Al3P2As [P3m1], +0.8% biaxial strain in the (0001) plane by DFT-PBE → lowest q = 0 optical phonon frequency ν_opt (minus sign if imaginary) 79.43 1/cm, mean high-frequency relative permittivity 8.614
1T-PtS2, ε_biax = -3.6% in the (0001) plane by rev-vdW-DF2 → lowest q = 0 optical phonon frequency ν_opt (minus sign if imaginary) 294.6 1/cm
Ca2TiSnO6 [Pmm2] by rigid-ion Morse (force field) (remark: doubtful) → lowest q = 0 optical phonon frequency ν_opt (minus sign if imaginary) 72.49 1/cm
matlockite-type SrFI by DFT-PBE → lowest q = 0 optical phonon frequency ν_opt (minus sign if imaginary) 47.44 1/cm, mean high-frequency relative permittivity 3.200, mean long-wavelength refractive index 1.789, birefringence (n_e − n_o) -0.144
tetragonal Fe3PtCo4 [P4/mmm] by MACE-MPA-0 (machine-learned potential) → lowest q = 0 optical phonon frequency ν_opt (minus sign if imaginary) 80.00 1/cm
tetragonal SiPdGe [P4/nmm] by DFT-PBE → lowest q = 0 optical phonon frequency ν_opt (minus sign if imaginary) -150.9 1/cm
tetragonal SnO2 [P4_2/nmc] by rigid-ion Morse (force field) → lowest q = 0 optical phonon frequency ν_opt (minus sign if imaginary) 76.70 1/cm
orthorhombic Pt3Ni3Al2 [Pmmm] by PET-OMat-S (machine-learned potential) → lowest q = 0 optical phonon frequency ν_opt (minus sign if imaginary) 77.63 1/cm
orthorhombic TiV2NbO8 [Cmm2] by PET-OMat-S (machine-learned potential) → lowest q = 0 optical phonon frequency ν_opt (minus sign if imaginary) -82.52 1/cm
tetragonal TaMoC2 [P4/mmm] by AM05 → lowest q = 0 optical phonon frequency ν_opt (minus sign if imaginary) 142.6 1/cm
orthorhombic NiCuAl4 [Cmmm] by PET-OMat-S (machine-learned potential) → lowest q = 0 optical phonon frequency ν_opt (minus sign if imaginary) -115.1 1/cm
cubic ordered Sn0.25Si0.75C [P-43m], at 8 GPa by DFT-PBEsol → lowest q = 0 optical phonon frequency ν_opt (minus sign if imaginary) 217.4 1/cm, mean high-frequency relative permittivity 7.917, mean long-wavelength refractive index 2.814, birefringence (n_e − n_o) 0.000
trigonal ordered Cd0.5Zn0.5O [P3m1] by DFT (LDA) → lowest q = 0 optical phonon frequency ν_opt (minus sign if imaginary) 61.34 1/cm
PbBe3O4 [P-62c] by DFT-PBE → lowest q = 0 optical phonon frequency ν_opt (minus sign if imaginary) 24.49 1/cm
orthorhombic PbSnO3 [Amm2], (010)-plane biaxial strain: +2.25%, cell clamped out of plane by DFT (LDA) → lowest q = 0 optical phonon frequency ν_opt (minus sign if imaginary) -79.67 1/cm
hexagonal TaGe [P6_3/mmc] by DFT-PBE → lowest q = 0 optical phonon frequency ν_opt (minus sign if imaginary) 33.78 1/cm
trigonal ordered Ga0.5Al0.5N [P3m1] by DFT-PBEsol → lowest q = 0 optical phonon frequency ν_opt (minus sign if imaginary) 116.2 1/cm
monoclinic Pb3Si5C4Ge4 [Pm] by PET-OMat-S (machine-learned potential) → lowest q = 0 optical phonon frequency ν_opt (minus sign if imaginary) 22.63 1/cm
YLuAl2O6 [P-3m1] by DFT-PBE → lowest q = 0 optical phonon frequency ν_opt (minus sign if imaginary) 94.37 1/cm, mean high-frequency relative permittivity 3.753
orthorhombic SnPbGe2 [Pmm2], (100)-plane biaxial strain: -2.4%, cell clamped out of plane by PET-OMAD-S (machine-learned potential) → lowest q = 0 optical phonon frequency ν_opt (minus sign if imaginary) 27.36 1/cm
α-Ti [P6_3/mmc], ε_biax = +1% in the (0001) plane by DFT-PBEsol → lowest q = 0 optical phonon frequency ν_opt (minus sign if imaginary) 125.8 1/cm
orthorhombic AlMo [Cmmm], in the unit cell of TiMo by DFT-PBE → lowest q = 0 optical phonon frequency ν_opt (minus sign if imaginary) -85.78 1/cm
BaSi2 [P6/mmm], at 1 GPa by DFT-PBEsol → lowest q = 0 optical phonon frequency ν_opt (minus sign if imaginary) -81.03 1/cm
orthorhombic CsCdI2Br [Pmmm], +2.4% uniaxial strain parallel to [010] by PBEsol+D3 → lowest q = 0 optical phonon frequency ν_opt (minus sign if imaginary) 35.20 1/cm